Calculated properties

diamond (C), substitutional Ca atom, neutral charge state, defect density 1×10²⁰ cm⁻³ | PBEsol (partly with r2SCAN force constants) + T-matrix and Boltzmann transport (remark: the same calculation in r2SCAN missed its lab check; rough, as its electronic state depends on the k-points; the force constants are rough; sensitive to a small gap between the defect's levels) | κL at 200 K: 826 W m-1 K-1 | κL at 400 K: 408 W m-1 K-1 | κL at 600 K: 357 W m-1 K-1
transition state of oxygen in-diffusion at the Al–Rh-terminated RhAl(110) surface, θ_O = 1.3 atoms/nm², between the lowest energy minima in the depth ranges 0–2.15 Å and 2.15–4.3 Å | rev-vdW-DF2 | largest shift in a host atom's position: 0.33 Å | host-lattice strain energy: 1.57 eV
the reactant complex of the gas-phase protolysis Ta(CH3)3Cl2 + HBr → Ta(CH3)2BrCl2 + CH4, singlet | ωB97X-D3(BJ) | r(H–C) for the bond made in the reaction: 3.40 Å | Mayer bond order of the H–C bond formed in the reaction: 0.00
ZrO2:Tb (Pca2₁, 6.25% cation-site substitution, 1.56% of O sites vacant for charge balance), zero stress, single Zr30Tb2O63 SQS, homogeneous polarization switching via Pbcm, O ions crossing the cation planes | r2SCAN+rVV10 (remark: 4f levels left out) | average volume per cation in the transition-state structure: 33.52 Å³ | computed electronic band gap (at the transition state): 3.5 eV
m-HfO2, Br at the O position, charge +2, spin 1/2, on the O site with 3 Hf at a mean 2.08 Å, about C1 symmetry, nucleus: Br with 2 O at 2.34 to 2.55 Å and 4 Hf at 2.52 to 3.00 Å, part of the defect, 2.34 Å from the atom with the most spin | HSE06 (remark: this charge is never the stable one) | ⁷⁹Br nuclear quadrupole coupling constant (NQCC), eQV_zz/h: 233 MHz | asymmetry of the EFG tensor: 0.16 | ∫(ρ↑ − ρ↓) dV over the atom's Voronoi cell: 0.290 electrons | s-projected spin magnetization within the atom's PAW sphere: 0.009 electrons | p-orbital spin population in the atom's PAW sphere: 0.232 electrons | atomic d spin population ρd (PAW sphere): 0.005 electrons
zinc-blende GaAs in F-43m, Ta on Ga's site, in its lowest form at each charge | DD-r2SCAN | (+/0) thermodynamic transition level above the valence band edge: 0.51 eV | pressure coefficient of ε(+1/0) − EV: -7 meV/GPa | pressure coefficient of the (+1/0) transition level relative to the conduction band, as depth below the CBM: 121 meV/GPa
zinc blende SiC, Na at the C position, q = +2, S = 1/2, Na relaxed off-site, no electron-phonon scattering | HSE06 (partly with r2SCAN force constants) + T-matrix and Boltzmann transport (remark: the same calculation in r2SCAN missed its lab check on dopants that give free carriers; the defect's scattering is probably a little low; leaves out scattering by the defect's spin or reorientation; from a small supercell, whose images affect the defect strongly; rough, as an atom is too loosely held to be harmonic) | lattice thermal conductivity (LTC) with 1 × 10^17 defects/cm^3 at T = 300 K: 538 W m-1 K-1 | lattice component of the thermal conductivity at 300 K with 1 × 10¹⁸ defects per cm³: 517 W m-1 K-1 | phonon thermal conductivity at 300 K and a defect density of 1 × 10¹⁹ cm⁻³: 404 W m-1 K-1 | kph (300 K, defect conc. 1e20 cm⁻³): 183 W m-1 K-1
polar orthorhombic (Pca21) ZrO2 with La on 6.25% of the cation sites and Ta on 6.25% of the cation sites, (001) film at +2% biaxial strain, one quasi-random Zr28La2Ta2O64 cell, uniform polarization reversal with the polar and spacer layers swapping roles | r2SCAN+rVV10 (remark: not checked against measurements) | energy of the polarization-reversed state with respect to the starting state, for a fixed dopant arrangement: -4.0 meV per formula unit | ferroelectric polarization Ps along c, half of the total reversal 2P_s: 42.6 μC/cm2